Simulation summary

Crystal	Symmetry	Method	DOS within ~0.2 eV of E<sub>F</sub> [states/eV per atom]
Ta<sub>2</sub>TiGeSi<sub>5</sub>	C2	DFT-HSE06	0.193